When Hg4SnSe2Te3 (R3m) is calculated with r2SCAN, the density of states within about 0.2 eV of the Fermi level is 0.267 states/eV per atom.

We ran PBEsol on Nb6Pt7 (#166) and found that its volume is 16 Å³ per atom.

We ran PBEsol on FePt12In3 (#123) (remark: without LO-TO splitting) and found that its highest zone-center phonon is 205 cm⁻¹.

We ran HSE06 on TiRhAgAl (#119) and found that its calculated band gap is 0.0 eV.

We ran PBEsol on NbCu7 (#225) and found that its formation energy is 0.2 eV per atom.

When Al5N2PAs2 (#160) (R3m atomic arrangement with 20% mixed pairs) is calculated with PBEsol, the density of states within about 0.4 eV of the Fermi level is 0.093 states/eV per atom.

We ran rVV10 on WSTe (#8) and found that its volume is 23 Å³ per atom.

When CoIrAgAl3 (I4/mmm) is calculated with PET-OMat-S (machine-learned potential), the volume is 14 Å³ per atom.